alpha-germanium(II) selenide (space group Pnma, orthorhombic), Li substituting for Ge; HSE; shortest Li–Se separation, defect charge -1 2.50 Å; Li displacement from the ideal lattice site, charge state -1 0.16 Å